Simulation summary

optB86b-vdW predicts that bilayer 1T-PtSe₂ with antiparallel AbC–CbA stacking order (under a vertical pressure of 1 GPa, sites lettered from the bottom, anions in capitals) (remark: not checked against measurements; sensitive to the choice of valence shells) has a ΔE (ΔH) relative to AbC AcB stacking of 195.88 meV per unit cell and an interlayer gap Δz between the interfacial atomic planes of 3.564 angstrom.